First-principles data

C10H16O5 (P1), at p = 0.5 GPa by r²SCAN+D3(BJ) (remark: without LO-TO splitting) => top zone-centre optical mode 3497 1/cm
CdLi2SiTe4 (I-42m) by PBEsol+D3(BJ) (remark: without LO-TO splitting) => top zone-centre optical mode 396 1/cm
HgCdSSe (R3m) by Stillinger-Weber (force field) (remark: without LO-TO splitting) => top zone-centre optical mode 357 1/cm
Ru4WTi5 (P4/mmm) by MACE-MPA-0 (machine-learned potential) (remark: without LO-TO splitting) => top zone-centre optical mode 338 1/cm
Cu7Al3 (Cm) by PET-OMat-S (machine-learned potential) (remark: without LO-TO splitting) => top zone-centre optical mode 332 1/cm
NiRuY2Ge4 (Amm2) by SevenNet-0 (machine-learned potential) (remark: without LO-TO splitting) => top zone-centre optical mode 288 1/cm
AuBa2P (R3m) by WC (remark: without LO-TO splitting) => top zone-centre optical mode 213 1/cm
In2NaI3 (Immm) by PBEsol (remark: without LO-TO splitting) => top zone-centre optical mode 129 1/cm
Ni3Mn8Nb (P3m1) by SevenNet-l3i5 (machine-learned potential) (remark: without LO-TO splitting) => top zone-centre optical mode 448 1/cm
Bi2Ba (C2/m) by PBEsol (remark: without LO-TO splitting) => top zone-centre optical mode 103 1/cm
Al3Co4W (I4/mmm) by PET-OMat-S (machine-learned potential) (remark: without LO-TO splitting) => top zone-centre optical mode 378 1/cm
Hf6TaZr (Amm2) by MACE-MPA-0 (machine-learned potential) (remark: doubtful: it relaxed to a cell whose proportions differ from the given one's by over 8%; without LO-TO splitting) => top zone-centre optical mode 135 1/cm
FeCr3Ta2 (R-3m) by PET-OMat-S (machine-learned potential) (remark: without LO-TO splitting) => top zone-centre optical mode 365 1/cm
CuFeAg2P2O8 (P-4) by r2SCAN (remark: without LO-TO splitting) => top zone-centre optical mode 1029 1/cm
ScGaMgSe2STe (P1) by PET-MAD-S 1.6 (machine-learned potential) (remark: without LO-TO splitting) => top zone-centre optical mode 337 1/cm
Ga2AuAgSm (P4/nmm) by SevenNet-0 (machine-learned potential) (remark: without LO-TO splitting) => top zone-centre optical mode 227 1/cm
AgCu7 (P-6m2) by GFN1-xTB (tight binding) (remark: without LO-TO splitting) => top zone-centre optical mode 236 1/cm
Pd8Ta (I4/mmm) by GFN1-xTB (tight binding) (remark: without LO-TO splitting) => top zone-centre optical mode 195 1/cm
Ti2PbBaO6 (Pmm2) by MACE-MPA-0+D3(BJ) (machine-learned potential) (remark: without LO-TO splitting) => top zone-centre optical mode 765 1/cm
Zn2AgBa (R-3m) by HISS (remark: without LO-TO splitting) => top zone-centre optical mode 157 1/cm
Y2AsP (P4/mmm) by SevenNet-0 (machine-learned potential) (remark: without LO-TO splitting) => top zone-centre optical mode 235 1/cm
GaPt2Zr (P42/mmc) by PBEsol (remark: without LO-TO splitting) => top zone-centre optical mode 258 1/cm
SnHf2 (P63/mmc) by SevenNet-0 (machine-learned potential) (remark: without LO-TO splitting) => top zone-centre optical mode 148 1/cm
Cu2InGaS4 (I-42m) by PET-OMAD-S (machine-learned potential) (remark: without LO-TO splitting) => top zone-centre optical mode 351 1/cm
Au3YbB2 (P6/mmm) by PBEsol (remark: without LO-TO splitting) => top zone-centre optical mode 484 1/cm
ZnHg5Se3Te3 (P3m1) by Stillinger-Weber (force field) (remark: without LO-TO splitting) => top zone-centre optical mode 285 1/cm
CAsF5N2OSe2 (P21/c) by rVV10 (remark: without LO-TO splitting) => top zone-centre optical mode 1414 1/cm
HgCdTl4Si2Se8 (P-42m) by PBEsol (remark: without LO-TO splitting) => top zone-centre optical mode 394 1/cm
TiSi3VC5 (P3m1) by MACE-MPA-0 (machine-learned potential) (remark: without LO-TO splitting) => top zone-centre optical mode 775 1/cm
CuAgIrCo (Pmm2) by PBEsol (remark: without LO-TO splitting) => top zone-centre optical mode 256 1/cm
Cr7Pb (I4/mmm) by PBEsol (remark: doubtful; without LO-TO splitting) => top zone-centre optical mode 306 1/cm
NaSb3O4Br2 (Amm2) by MACE-MPA-0 (machine-learned potential) (remark: without LO-TO splitting) => top zone-centre optical mode 536 1/cm